Computed values

a-InGaZnO4, Ga atom (bonded to 4 O; 2.96 Å from the defect) at interstitial H (charge -1; as H on metal; nearest metals Zn at 1.6 Å, In at 1.9 Å, Zn at 2.6 Å, Ga at 3.0 Å and In at 3.3 Å)
functional: r²SCAN
remark: such values missed their lab check; a learned potential made the glass; usually not the lowest form at this charge
NQCC C_Q for Ga-71: 15.6 MHz
EFG tensor asymmetry: 0.48